DFT results

* amorphous HfO2 with 6.7 OH/nm², reaction [C4H9S]* + Hf(NO3)4 → NO3* + [C4H9S]Hf(NO3)3 at a full inhibitor layer of butanethiol (bound by BuSH + OH* → C4H9S* + H2O; 3.3 per nm²), less one molecule per cell,, 1.19 nm² surface unit cell: HSE06-D3(BJ)//r2SCAN+rVV10 (remark: not checked against measurements; one patch of a glass that a learned potential made) reaction energy (from the separated reactants to the separated products) 1.06 eV
* (101)-oriented α-cristobalite SiO2 with surface Si–H species at an areal density of 4.9 nm⁻², reaction Si-H* + Ru(PhEt)(Et-chd) → Si-Ru(PhEt)(Et-chd·H)* (Ru(PhEt)(Et-chd) = (1-ethyl-1,4-cyclohexadiene)(ethylbenzene)ruthenium), 1.63 nm² surface unit cell: HSE06-D3(BJ)//r2SCAN+rVV10 (remark: not checked against measurements) reaction energy (from the separated reactants to the adsorbed products, with the surface annealed) -0.60 eV